Q: What does PBE give for Ge3ZnO4 [Cmmm]?
A: The atomic volume is 12.6 Å^3/atom.

Q: What does PW91 give for the (111) surface of vacancy-ordered double perovskite Rb₂SnBr₆ (film 18.4 angstroms in thickness)?
A: The ionization energy is 6.24 eV.